| crystal | theory | remark | log10 of the doping limit per cm³ |
|---|---|---|---|
| GaAs with Zn impurities at 10^17.8 cm⁻³, grown at 850 °C under conditions corresponding to 1 on a scale from anion-poor (0) to anion-rich (1) | Our DFT code (r²SCAN) | in holes, at the solubility limit | 20.28 |
| AlSb with Sn impurities at 10^18.7 cm⁻³, grown at 525 °C under conditions corresponding to 0.4 on a scale from anion-poor (0) to anion-rich (1) | Our DFT code (r²SCAN) | in holes, at the solubility limit | 17.56 |
| WSe2 doped to 10^17.1 cm⁻³ with arsenic, grown at 1100 °C in 10^−3.5 bar of hydrogen with the anion chemical potential a fraction 0.15 of the way from the anion-poor to the anion-rich limit, and subsequently annealed at 425 °C | VASP (PBEsol with hybrid band edges) | in holes, at the solubility limit | 18.67 |
| BAs–BP alloy (15% BP) doped with Be to 10^19 cm⁻³ and grown at 800 °C at anion share 0.5 | VASP (PBEsol) | in holes, at the solubility limit | 19.55 |
| niobium-doped MoSe2 containing 30 mol% MoS2, with a dopant concentration of 10^19.5 cm⁻³, after growth in 10^−4 bar of hydrogen at 900 °C and anion share 0.75 followed by annealing at 550 °C | VASP (PBEsol with hybrid band edges) | hydrogen from H2 or its compound with the anion, whichever gives it the lower chemical potential; in holes, at the solubility limit | 20.23 |
| Ge, doped with 10^20.48 cm⁻³ Ga, grown at 900 °C | HSE (25% exact exchange in Si, 33% in Ge) defect energies with mass action | in holes, at the solubility limit | 20.72 |
| GaSb with Be impurities at 10^18.85 cm⁻³, grown at 550 °C under conditions corresponding to 0.5 on a scale from anion-poor (0) to anion-rich (1) | Our DFT code (r²SCAN) | in holes, at the solubility limit | 20.25 |
| CdTe with dopant densities of 10^18.3 cm⁻³ for Li and 10^17 cm⁻³ for Cl after growth at 625 °C with anion share 0.8 | Our DFT code (r²SCAN) | in holes, at the solubility limit | 17.69 |
| SnO with Na impurities at 10^19.1 cm⁻³, grown at 700 °C under conditions corresponding to 1 on a scale from anion-poor (0) to anion-rich (1) | VASP (PBEsol with hybrid band edges) | in holes, at the solubility limit | 19.21 |
| 4H-SiC, doped with 10^20.7 cm⁻³ Al, grown at 1400 °C with anion share 1 | VASP (PBEsol) | in holes, at the solubility limit | 19.18 |
| Ga-doped Si (10^19.78 cm⁻³) grown at 1000 °C | Our DFT code (r²SCAN) | in holes, at the solubility limit | 20.25 |
| WS2–MoS2 alloy (20% MoS2) doped with Ta to 10^20.55 cm⁻³ and grown at 1100 °C at anion share 0.7 | Our DFT code (r²SCAN) | in holes, at the solubility limit | 20.83 |
| GaAs, doped with 10^20.7 cm⁻³ Be and 10^18.2 cm⁻³ Te, grown at 900 °C with anion share 0.77 | HSE (33% exact exchange) defect energies in mass action | in holes, at the solubility limit | 19.76 |
| BAs with Be impurities at 10^19.7 cm⁻³, grown at 850 °C under conditions corresponding to 0.6 on a scale from anion-poor (0) to anion-rich (1) | HSE (25% exact exchange, 33% in cubic BN) defect energies in mass action | in holes, at the solubility limit | 18.87 |
| WS2, doped with 10^20.3 cm⁻³ Nb, grown at 1100 °C with anion share 0.87 | Our DFT code (r²SCAN) | in holes, at the solubility limit | 20.87 |
| Be-doped SiGe (10% Ge, [Be] = 10^19.55 cm⁻³) grown at 850 °C | VASP (PBEsol) | in holes, at the solubility limit | 16.76 |
| ZnTe, doped with 10^18.3 cm⁻³ P, grown at 625 °C with anion share 0.8 | VASP (PBEsol with hybrid band edges) | in holes, at the solubility limit | 17.62 |
| GaSe with Be impurities at 10^17.5 cm⁻³, grown at 900 °C under conditions corresponding to 1 on a scale from anion-poor (0) to anion-rich (1) | Our DFT code (r²SCAN) | in holes, at the solubility limit | 17.31 |
| zinc-doped AlSb containing 28 mol% GaSb, with a dopant concentration of 10^20.7 cm⁻³, after growth in 10^−1 bar of hydrogen at 700 °C and anion share 0.7 followed by annealing at 450 °C | Our DFT code (r²SCAN) | in holes, at the solubility limit | 20.62 |
| GaP with Zn impurities at 10^17 cm⁻³, grown at 900 °C under conditions corresponding to 0.6 on a scale from anion-poor (0) to anion-rich (1) | VASP (PBEsol with hybrid band edges) | in holes, at the solubility limit | 19.29 |
| 4H-SiC:Al ([Al] = 10^18.4 cm⁻³, growth temperature 1625 °C, anion share 0.9) | Our DFT code (r²SCAN) | in holes, at the solubility limit | 19.53 |
| CuScO2:Mg ([Mg] = 10^19.85 cm⁻³, growth temperature 1100 °C, anion share 0.7, Cu share 1) | VASP (PBEsol with hybrid band edges) | in holes, at the solubility limit | 18.96 |
| MoS2 with Nb impurities at 10^20.3 cm⁻³, grown at 700 °C under conditions corresponding to 0.9 on a scale from anion-poor (0) to anion-rich (1) | VASP (PBEsol) | in holes, at the solubility limit | 20.78 |
| tantalum-doped MoS2 containing 10 mol% WS2, with a dopant concentration of 10^20.59 cm⁻³, after growth in 10^−2 bar of hydrogen at 1100 °C and anion share 0.7 followed by annealing at 500 °C | HSE06 defect energies with mass action | hydrogen from H2 or its compound with the anion, whichever gives it the lower chemical potential; in holes, at the solubility limit | 20.78 |
| CuGaSe2–CuGaS2 mixed crystal with 40% CuGaS2 and Zn impurities at a density of 10^20.55 cm⁻³ (growth conditions: 950 °C, anion share 1, copper share 1) | HSE (33% exact exchange) defect energies in mass action | in holes, at the solubility limit | 19.86 |
| germanium doped with 10^20.22 gallium atoms/cm³ and 10^20.3 tin atoms/cm³ at a growth temperature of 900 °C | VASP (PBEsol with hybrid band edges) | in holes, at the solubility limit | 20.67 |
| CuGaS2:Zn ([Zn] = 10^20.4 cm⁻³, growth temperature 900 °C, anion share 1, Cu share 1) | Our DFT code (r²SCAN) | in holes, at the solubility limit | 21.18 |
| InAs–GaAs alloy (47% GaAs) doped with Zn to 10^19.3 cm⁻³ and grown at 500 °C at anion share 0.55 | Our DFT code (r²SCAN) | in holes, at the solubility limit | 20.07 |
| GaSb with Zn impurities at 10^18.95 cm⁻³, grown at 600 °C under conditions corresponding to 0.5 on a scale from anion-poor (0) to anion-rich (1) | VASP (PBEsol with hybrid band edges) | in holes, at the solubility limit | 20.22 |
| diamond (C), doped with 10^19 cm⁻³ B, grown at 900 °C | Our DFT code (r²SCAN) | in holes, at the solubility limit | 17.47 |
| MoS2 doped with phosphorus (10^18.5 cm⁻³) and oxygen (10^16.6 cm⁻³) and annealed at 600 °C following growth at 1100 °C in 10^−4 bar of hydrogen with anion share 1 | Our DFT code (r²SCAN) | hydrogen from H2 or its compound with the anion, whichever gives it the lower chemical potential; in holes, at the solubility limit | 14.49 |
| CuGaSe2:Be ([Be] = 10^19 cm⁻³, growth temperature 850 °C, anion share 1, Cu share 1) | VASP (PBEsol) | in holes, at the solubility limit | 21.03 |